First-principles data

cubic Ca₂NH (110) surface (No. 227), 8.8 Å thick film; DFT-HSE06; electron affinity: 1.19 eV
monoclinic PtZr₂Ge (010) surface (No. 11), 3.9 Å thick film; DFT-PBEsol; work function: 3.95 eV
monoclinic Ag₂CO₃, Te dopant on an Ag site, substitution level 1/12; DFT-PBEsol; lattice constant b: 9.721 Å; lattice constant c: 5.167 Å
rhombohedral Hf₂Al₂Ti₂C₅ (No. 166), neutral missing Hf atom, 33-atom simulation cell, with respect to the elemental phases; DFT-HSE06 (remark: doubtful: it includes the strain energy of another functional's geometry); defect formation energy: 6.89 eV
tetragonal Ta₂La₂O₅Se₂ (101) surface (No. 139), 4.0 Å thick film; DFT-PBEsol; density of states within about 0.2 eV of the Fermi level: 0.716 states/eV per atom
NbIr8 (I4/mmm); DFT-HSE06; density of states within about 0.2 eV of the Fermi level: 0.635 states/eV per atom
tetragonal Al₂MgSe₄ (No. 111), neutral Se antisite on the Mg site, 28-atom simulation cell, with respect to the elemental phases; DFT-r2SCAN; defect formation energy: 4.34 eV
BaZn2Al5 (Immm); DFT-PBEsol; density of states within about 0.4 eV of the Fermi level: 0.316 states/eV per atom
Cu2Al2Se2TeS (P1); HSE12; hole mass (harmonic mean over directions): 0.427 m_e
rhombohedral HfLaAs₂ (10-10) surface (No. 166), 9.2 Å thick film; DFT-r2SCAN; mean distance to the nearest neighbour: 2.687 Å; distance between the film's outermost nuclei: 8.514 Å; shortest distance between two atoms: 2.493 Å
MgAl2GeO6 (C2/c), (100) surface, 7.9 Å film; DFT-PBEsol; surface energy: 0.41 J/m²
tetragonal InPd₄Ca₂Sb₃ (No. 115); BEEF-vdW; density of states within about 0.4 eV of the Fermi level: 0.497 states/eV per atom